Simulation summary

DFT-r2SCAN run on quartz (silica) (#154), pair made of Mg replacing Si and Ga replacing Si, global-minimum configuration found for each charge state (remark: depends on the cell's size; not checked against measurements) finished: ∂(ε(0/-1) − E_VBM)/∂P = 103 meV/GPa, d[EC − ε(0/-1)]/dP = -10 meV/GPa
LAK with a full core hole on r2SCAN geometries run on amorphous indium-zinc oxide (2:1 In:Zn), O atom (neighbours Zn at 1.98 Å (which has 4 O), In at 2.20 Å (6 O), In at 2.26 Å (5 O), Zn at 2.27 Å (5 O)), undefected host, quenched structure no. 4, broadening width 1 eV, energies corrected to reproduce the experimental peak in ZnO (remark: such values missed their lab check; a learned potential made the glass) finished: O K-edge onset energy (σ = 0.25 Mb) = 531.51 eV, intensity-weighted mean energy of the O K-edge absorption (528–548 eV) = 537.76 eV, energy of the 1st of 3 peaks in the oxygen K-edge X-ray absorption spectrum = 534.3 eV, O K-edge photoabsorption peak location (no. 2 of 3) = 537.5 eV, E_peak (O K-edge absorption, peak 3 of 3) = 545.0 eV
r2SCAN+rVV10 run on amorphous La2Si2O7, one triplet O2 molecule, at one cell's bottleneck, centred 1.36 Å from the nearest atom of the undisturbed glass, closest contact O to O 2.51 Å (remark: a learned potential made the glass; bonds of the glass change; the search can miss sites where the gas takes an electron or reacts; a lower path may be missing) finished: hopping distance for the barrier crossing = 1.2 Å, max. net displacement of a matrix atom in the diffusion jump = 0.3 Å, hopping barrier for that one jump from its shallower minimum, using coarser settings = 0.10 eV, ETS − E(deeper site) for that single hop at coarser settings = 0.17 eV
DFT-r2SCAN run on amorphous 2:1:2 indium-gallium-zinc oxide, In atom (with a share of the trapped electrons; neighbours O at 2.09, 2.12, 2.19 and 2.22 Å; nearest metal In at 2.87 Å; 4.29 Å from the defect) at interstitial H (charge -1; as a hydroxyl; nearest metals Zn at 2.5 Å, In at 2.8 Å, In at 3.0 Å, In at 3.1 Å and Zn at 3.2 Å) (remark: such values missed their lab check, which had only other elements; a learned potential made the glass; metals trap two of the electrons, and in HSE06 such forms are almost never as stable as charge +1) finished: indium-115 quadrupolar coupling C_Q = 118 MHz, EFG asymmetry parameter η = 0.16
DFT-HSE06 run on bixbyite indium oxide (#206), Au replacing In, charge +1, spin 1/2, on the In site with 6 O at a mean 2.18 Å, about Ci symmetry, nucleus: In with 6 O at 2.11 to 2.23 Å, 3.84 Å from the atom with the most spin, mean of 2 alike (remark: this charge is never the stable one; the isotropic part lacks core polarization) finished: A(¹¹⁵In) principal value (smallest in magnitude) = -4.00 MHz, A(¹¹⁵In) principal value (second largest in magnitude) = -5.56 MHz, largest-magnitude principal component of the indium-115 hyperfine interaction = -5.84 MHz
r2SCAN+rVV10 run on cross-layer V_S–F_S complex in freestanding single-layer 2H-WS2 (remark: the same atoms are lower as another defect; not checked against measurements) finished: binding energy (neutral pair from neutral constituents, positive = bound) = 0.23 eV
transition-state theory on r2SCAN on r2SCAN+rVV10 geometries run on amorphous-phase GeSe2, one HCl molecule (remark: not checked against measurements; a learned potential made the glass; uncertain by an order of magnitude or more; a real film may be far more permeable; in some cells the gas only turns or shifts at the saddle, or the barrier is only a lower bound for its path, or a lower path may be missing, or the top is approximate, as no saddle converged, or one of the path's saddles is unconfirmed, so the barrier may be too low) finished: lg P at 200 °C (permeability P in mol/(m·s·Pa), dilute permeant, median over 5 cells) = -23.6, lg P at 400 °C (permeability P in mol/(m·s·Pa), dilute permeant, median over 5 cells) = -21.0
LC-ωPBE-D3(BJ)/SMD//B3LYP-D4 with no outer waters run on ligand exchange [Cu(H2O)6]²⁺ + C4H5NO4²⁻ ⇄ [Cu(C4H5NO4)(H2O)2]⁰ + 4 H2O in aqueous medium, ligand, in any protonation state: L-aspartate (remark: the same calculation in ωB97M-V/SMD missed its lab check; the method's mean absolute error on like measurements is 10.4 log units) finished: binding constant expressed as log10 K at 25 °C = 24.9
r2SCAN+rVV10 run on hydrogenated amorphous silicon carbide (a-SiC:H, 42 at.% H, Si40C44H60 cell), reaction Si-H + H2S → Si-SH + H2 of one molecule with one Si-H bond, one site selected for low TS energy, d(Si–H) = 1.5 Å, attacked Si with 1 H and 3 C neighbors, leaving H with 1 Si (remark: this method missed its lab check on reaction energies; the glass is a bond-switching model) finished: reaction Gibbs energy including by-product desorption to the gas phase at 25 °C and 1 bar of each gas = -0.41 eV, reaction Gibbs energy including by-product desorption to the gas phase at 400 °C and 1 bar of each gas = -0.29 eV, reaction Gibbs energy including by-product desorption to the gas phase at 900 °C and 1 bar of each gas = -0.17 eV
harmonic transition-state theory on RPBE//rev-vdW-DF2 run on the reaction CH3CH2OH* → CH3CH2O* + H* on Mo(110) precovered with 2.7 CH2CHCH2 per nm², 1.12 nm² cell finished: common logarithm of the rate constant of the back reaction in s⁻¹ per site, at 300 °C and unit coverages = -0.3
ωB97M-V/SMD//B3LYP-D4 run on the aqueous cleavage of the Ge-Ge bond of Ge(GeH3)3-GeH3 (a cluster model of germanium) by HF2⁻ with NH4⁺, 3 further explicit waters, etchant at 1 mol/L, its parts already together, direct path with no adduct (remark: this method missed its lab check; the change with temperature is unreliable; ωB97M-V's barriers for Ge and SiGe are far above those from measured etch rates) finished: Gibbs free energy barrier at 80 °C (largest rise from the reactants or any preceding minimum) = 176.4 kJ/mol, per-bond log10 TST rate (rate in s⁻¹) for 1 M preassociated etchant at T = 80 °C = -13.2
HSE06 on r2SCAN geometries run on amorphous gallium-zinc oxide (5:1 Ga:Zn), O atom (bonded to 3 Ga; 3.24 Å from the defect) at an O vacancy (charge 0; the missing O was bonded to 2 Ga and 1 Zn; nearest metals Ga at 1.6 Å, Ga at 1.6 Å, Zn at 2.3 Å, Ga at 2.9 Å and Ga at 3.2 Å) (remark: such values missed their lab check; a learned potential made the glass) finished: C_Q(¹⁷O) = 5.72 MHz
DFT-HSE06 run on alpha-alumina (#167), pair made of La replacing Al and C replacing Al, charge +2, spin 1/2, about C1 symmetry, nucleus: Al with 6 O at 1.80 to 1.98 Å, 1.85 Å from the atom with the most spin finished: quadrupole coupling constant CQ(²⁷Al) = -6.84 MHz, EFG asymmetry parameter η = 0.39, net spin within the atom's Voronoi cell = -0.006 electrons, s-projected spin magnetization within the atom's PAW sphere = -0.003 electrons, Np↑ − Np↓ in the atom's PAW sphere = -0.004 electrons
LAK on r2SCAN geometries run on amorphous 3:1:1 indium-gallium-zinc oxide, In atom (neighbours O at 2.13, 2.16, 2.19, 2.20, 2.22 and 2.53 Å; nearest metal Zn at 3.24 Å; 5.16 Å from the defect) at an O vacancy holding one H (charge 0; as H on metal; the missing O was bonded to 2 In and 1 Zn; nearest metals In at 1.9 Å, Zn at 2.0 Å, In at 2.5 Å, Ga at 3.3 Å and In at 3.5 Å) (remark: a learned potential made the glass; it may ionize in a larger cell; this form is never the stable one in HSE06) finished: s-projected atomic spin population (PAW sphere) = 0.004 electrons, np↑ − np↓ within the atomic PAW sphere = 0.002 electrons, on-site d spin population (PAW sphere) = 0.000 electrons
harmonic transition-state theory on rev-vdW-DF2 run on H transfer from AlH2(acac)* to the Pt(111) surface, forming AlH(acac)*, acac: acetylacetonate (remark: this method missed its lab check on barriers; a pose with a barely broken bond is lower; the saddle is mainly another motion than the bond's breaking) finished: common logarithm of the rate constant of the back reaction in s⁻¹ per site, at 300 °C and unit coverages = -11.9
harmonic transition-state theory on r2SCAN+rVV10//rev-vdW-DF2 run on the reaction RuCl2(CO)3* → RuCl(CO)3* + Cl* on Ru(0001) precovered with 7.9 NH per nm², 1.02 nm² cell (remark: the same calculation in rev-vdW-DF2 missed its lab check on clean surfaces' barriers; the barrier may be too high, as the path starts above the reactants' lowest state; the layer rearranges into a higher form than its reference, and a lower one may exist; may be too fast, as any rise to the separated fragments isn't counted) finished: log10 of the reactive sticking coefficient at 300 °C, neglecting site blocking by the layer = 0.0
transition-state theory on PBEsol with r2SCAN+rVV10's prefactor run on lone Os ad-atom directly on AlN(10-10), with no layer in between (remark: the same calculation in r2SCAN+rVV10 missed its lab check on barriers; assumes that the spin changes freely along the path; functionals disagree on its spin; the prefactor is assumed, and may be tenfold off) finished: surface-diffusion hop rate per path, lowest-barrier direction, 25 °C = 29000 s⁻¹, surface-diffusion hop rate per path, lowest-barrier direction, 100 °C = 1.4e+06 s⁻¹, surface-diffusion hop rate per path, lowest-barrier direction, 250 °C = 1.2e+08 s⁻¹, surface-diffusion hop rate per path, lowest-barrier direction, 400 °C = 1.4e+09 s⁻¹
ωB97X-D3(BJ) run on gaseous MoH(C6H6)(OH)(CO)2 finished: total dipole moment = 4.75 D
DD-r2SCAN run on beta-Ga2O3 (C2/m), Nb on Ga's site, on the Ga site with 6 O neighbours at a mean 2.00 Å, net spin 0 μB at charge +2 and 1 μB at charge +1 finished: mass-weighted displacement ΔQ between charge states +2 and +1 = 1.89 amu^½ Å, maximum ionic displacement between the +2 and +1 charge states = 0.12 Å
r2SCAN with HSE06 band edges run on antiferroelectric lead zirconate, interstitial N, μi = μi(pure element) for every species (remark: a lower state may be missing; not checked against measurements) finished: defect formation energy at mid-gap = 3.21 eV, ground-state defect charge for EF − EV = Eg/2 = -1 e
HISS run on W-for-Ga substitution with extra H near the interface of a-SiO2 capping a-InGaZnO4 (model 2), 1.8 Å deep in a-InGaZnO4, measured from interface 1 (remark: one site in one model; includes a wider rearrangement of the stack; an unsure charge correction; the passivant doesn't stay bonded at the defect; not checked against measurements) finished: hydrogen binding energy (positive when bound, relative to the free atom) for a charge-conserving reaction at q = +3 = 1.79 eV, detachment energy of hydrogen as a free atom when the Fermi level lies at the valence band edge of amorphous InGaZnO4 = 5.66 eV, detachment energy of hydrogen as a free atom when the Fermi level lies at midgap of amorphous InGaZnO4 = 3.88 eV, H binding energy with EF at the conduction band edge of a-InGaZnO4 (free-atom reference, positive = bound) = 2.75 eV
r2SCAN+rVV10 run on OH-functionalized amorphous InGaZnO4 (6.9 groups/nm²), reaction O-H* + ZnMe2 → O-ZnMe* + CH4 (first ligand exchange), 1.16 nm² surface cell (remark: this method missed its lab check on barriers; one patch of a glass that a learned potential made) finished: ΔE‡ relative to the adsorbed reactants = 0.62 eV, transition-state energy relative to the separated reactants = -0.41 eV, reverse barrier height measured from the adsorbed product state = 1.11 eV, overall activation energy (maximum energy increase from any state to any later state, including desorption) = 0.62 eV
harmonic transition-state theory on optB88-vdW//rev-vdW-DF2 run on surface reaction Ti(CH3)Cl3(ad) → Ti(CH3)Cl2(ad) + Cl(ad) on the Si termination of C54-TiSi2(111) in the presence of 17.6 preadsorbed Ti atoms per nm², 1.36 nm² surface supercell (remark: the same calculation in rev-vdW-DF2 missed its lab check on clean surfaces' barriers; the program warned about an electronic state; it may split as it lands; may be too fast, as any rise to the separated fragments isn't counted) finished: log10 k_fwd (s⁻¹) at 200 °C = 11.0, log10 k_fwd (s⁻¹) at 300 °C = 11.3, log10 k_fwd (s⁻¹) at 400 °C = 11.6
HSE06 on r2SCAN geometries run on amorphous indium-gallium oxide (1:1 In:Ga), O atom (bonded to 2 In and 1 Ga; 3.36 Å from the defect) at an O vacancy (charge 0; the missing O was bonded to 3 In and 1 Ga; nearest metals In at 1.6 Å, In at 2.0 Å, Ga at 2.4 Å, In at 2.4 Å and In at 3.7 Å) (remark: such values missed their lab check; a learned potential made the glass) finished: C_Q(¹⁷O) = 5.18 MHz
r2SCAN-D4/SMD//B3LYP-D4 run on wet chemical oxidation of the Si-Si bond of Si(SiH3)(OH)2-SiH3 (Si cluster model) with aqueous H2O2, microsolvated by 6 additional H2O, c(etchant) = 1 mol/L, oxidation in multiple steps (remark: this method missed its lab check) finished: free energy of the pre-reaction complex with respect to the isolated reactants at 25 °C = 8.3 kJ/mol, ΔG(separated reactants → intermediate adduct) at 25 °C = 52.2 kJ/mol, free energy of the second transition state (Si–O bond forming, Si–Si and O–O bonds breaking, hydrogen transfer) with respect to the isolated reactants at 25 °C = 36.6 kJ/mol, G_rel of the product complex (25 °C, reference: infinitely separated reactants) = -529.2 kJ/mol
DFT-r2SCAN run on amorphous indium-zinc oxide (1:1 In:Zn), H atom (of a hydroxyl; nearest O at 0.985 and 2.55 Å; its O has Zn at 1.99 Å (which has 4 O), Zn at 2.02 Å (5 O), Zn at 2.08 Å (4 O)) at interstitial H (charge -1; as a hydroxyl; nearest metals In at 2.2 Å, Zn at 2.3 Å, Zn at 2.3 Å, Zn at 2.5 Å and Zn at 2.8 Å) (remark: such values missed their lab check, which had only other elements; a learned potential made the glass; it may ionize in a larger cell; metals trap two of the electrons, and in HSE06 such forms are almost never as stable as charge +1) finished: ²H C_Q = 0.247 MHz, EFG asymmetry parameter η = 0.02
r2SCAN with half a core hole run on amorphous In-Ga-Zn oxide (In:Ga:Zn = 2:1:3), O atom (neighbours Zn at 1.94 Å (which has 4 O), Zn at 1.97 Å (4 O), In at 2.08 Å (5 O), Zn at 2.47 Å (5 O); 3.86 Å from the defect) at an O vacancy (charge +2; the missing O was bonded to 1 In and 3 Zn; nearest metals Zn at 1.9 Å, Zn at 2.1 Å, In at 2.5 Å, Zn at 2.6 Å and Zn at 3.1 Å) (remark: such values missed their lab check; a learned potential made the glass) finished: O K-edge absorption onset shift relative to the same atom without the defect = -0.40 eV, centre-of-gravity shift of the O K-edge absorption spectrum with respect to the same atom in the defect-free cell = -0.09 eV
harmonic transition-state theory on rev-vdW-DF2 run on the reaction Rh(EtCp)(chd)* → Rh(cyclo[C(CHCH3)CHCHCHCH])(chd)* + H* on Rh(111) precovered with 7.6 CO per nm², 1.57 nm² cell, chd: 1,3-cyclohexadiene (remark: this method missed its lab check on clean surfaces' barriers; any barrier to entering the layer is left out; may be too fast, as any rise to the separated fragments isn't counted) finished: log10 of the reactive sticking coefficient at 300 °C, neglecting site blocking by the layer = 0.0
r2SCAN+rVV10 run on Cl/β-Si3N4(0001) (reconstructed, no other adsorbates, Cl coverage 2.7 nm⁻²), surface unit cell of 1.50 nm² (remark: a rebuilt layer, which a real surface needn't reach; from a provisional projection) finished: average Cl–Si ICOHP of added Cl bonded to 1 Si = -8.02 eV, ICOBI-derived mean bond order of Cl–Si bonds formed by added Cl having 1 Si in the first coordination shell = 0.91
ωB97M-V//r2SCAN+rVV10 run on amorphous ZrF4, reaction Zr(NH3)* + 4 F* → Zr vacancy + ZrF4(NH3)(g) at a top Zr atom (originally bonded to 6 F), 1.39 nm² cell (remark: not checked against measurements; one site of one small amorphous model) finished: desorption energy of the etching product = 3.38 eV
optB86b-vdW on r2SCAN geometries run on iridium monosilicide (#62), vacancy-mediated Y diffusion, replacing iridium, paired with an iridium vacancy, b the shortest and c the longest axis (remark: not checked against measurements; the whole cell distorts, so it may depend on the cell's size; an upper bound; activation energies built on it missed their lab check) finished: diffusion barrier along [010] = 2.38 eV, upper bound on Em for in-plane migration in (001) = 3.13 eV, upper bound on the barrier to 3D long-range migration, Em = 3.16 eV
r2SCAN+rVV10//rev-vdW-DF2 run on SiH2Cl adsorbate on a tetragonal MoSi2(112) slab with Si termination and a pre-existing F adlayer of 16.9 atoms nm⁻², 1.24 nm² surface supercell (remark: the same calculation in rev-vdW-DF2 missed its lab check on clean surfaces; the surface itself rearranges; the layer rearranges into a higher form than its reference, and a lower one may exist; the layer has a lower arrangement that the search missed; may include a further rebuilding of the surface) finished: reaction energy to form it from the gases SiH4, HCl and H2 = -0.10 eV